Calculated properties

* hcp copper, (11-20)-oriented surface, 7.7 Å film: DFT (PBEsol) (remark: doubtful: it includes the strain energy of another functional's geometry) surface energy 2.12 J/m² [experiment: Cu (Fm-3m): mean surface energy 1.725 J/m² (crystal-vapor)]
* MgHgSeTe [R3m]: hybrid DFT (HSE06) calculated smallest direct gap 0.488 eV